| Compound | Space group | Case | Method | Remark | Result | lab value |
|---|---|---|---|---|---|---|
| CuAl2-type iron digermanide | - | - | HSE06 | - | density of states within about 0.4 eV of the Fermi level 0.223 states/eV per atom; spin polarisation near the Fermi level 31.45 %; largest spin moment on one atom 2.543 μB | ordered moment = 1 μB (for Fe, 4.2 K, approximate) |
| MoReS₃Se | Pmm2 | Re-site Bi (next to 4 S and 2 Se), 1 out of 4 | r2SCAN+D3(BJ) | - | lattice constant a 3.343 Å; lattice constant b 12.31 Å; lattice constant c 5.670 Å; mean distance from the doped site to its 6 nearest neighbours 2.662 Å; change in volume per atom 6.402 % | - |
| NbRu₃Ge₂ (niobium ruthenium germanide) | P4/mmm | (101) surface plane, film 5.7 angstroms in thickness | PBEsol | - | density of states within about 0.2 eV of the Fermi level 0.830 states/eV per atom | - |
| BaPdGeSi2 | I4mm | - | r²SCAN | - | lattice constant a 4.452 Å; lattice constant c 10.41 Å | - |
| Ba₂Pt₆AlP (barium platinum aluminum phosphide) | R3̄m | - | OFR2 | doubtful: it includes the strain energy of another functional's geometry | formation energy -0.84 eV/atom | - |
| Ca-La-Zn compound CaLaZn | I4mm | (100) surface plane, film 7.2 angstroms in thickness | SevenNet-l3i5 (machine-learned potential) | - | surface energy 0.46 J/m2 | - |
| Al₆P₅As | C2 | - | r2SCAN+D3(BJ)-ATM | - | formation energy -0.71 eV/atom | - |
| CrIn2SbO8 | Cmmm | Cl substituting for O (next to 1 Cr), 1 in 16 | HSE12 | - | net spin moment of the cell 3 μB; largest spin moment on one atom 2.101 μB | - |
| Ca-Zn-Ga compound Ca₂ZnGa₇ | P4̄m2 | neutral vacant Ca site, 30-site supercell | PBEsol | - | density of states within about 0.4 eV of the Fermi level 0.283 states/eV per atom | - |
| Ta-Fe-Al compound TaFe₄Al₃ | P4/mmm | (110) surface plane, film 4.1 angstroms in thickness | r²SCAN | - | mean distance to the nearest neighbour 2.562 Å; distance between the film's outermost nuclei 3.014 Å; shortest distance between two atoms 2.497 Å | - |
| EuCoO₃ perovskite(001) surface | - | film 10.5 angstroms in thickness | HSE06 | doubtful | electron affinity 4.70 eV | - |
| ZnCdO2 | Cm | - | r²SCAN | - | volume 13.8 Å³/atom | - |
| CdHg₄Zn₃Te₈ (cadmium mercury zinc telluride) | Cmm2 | neutral vacant Zn site (site 1 of 2), 32-site supercell, all Δμ = 0 relative to the elemental phases | TM | doubtful: it includes the strain energy of another functional's geometry | formation energy 1.64 eV | - |
| V2MnRu3 | P4/mmm | (101) surface, 11.3 Å film | PBEsol | not the ground state | surface energy 3.01 J/m2 | - |
| CsLiMgS₂ (cesium lithium magnesium sulfide) | I4̄m2 | (100) surface plane, film 4.2 angstroms in thickness | PBEsol | - | surface energy 0.45 J/m2 | - |
| GaAlTe₃ (gallium aluminum telluride) | Cc | (010) surface plane, film 12.6 angstroms in thickness | r²SCAN | - | ionization energy 5.19 eV | - |